DFT results

With ωB97M-V/SMD//B3LYP-D4 with no outer waters, we obtain for aqueous [ScF2(OH)(H2O)3] (distorted octahedral, singlet) an IAO charge on Sc of 1.41 e, a mean IAO charge of the coordinated fluorine atoms of -0.64 e, a mean q_IAO per H₂O ligand of 0.15 e, an IAO charge on the hydroxide ligand of -0.57 e and an IAO charge on the most positive H of 0.435 e.